{"formula": "MnFe3Al2", "sg": "Cmmm", "case": "P = 2 GPa", "xc": "PBEsol", "d_max from Mn to its first coordination shell [Å]": 2.436, "volumetric strain [%]": -0.943}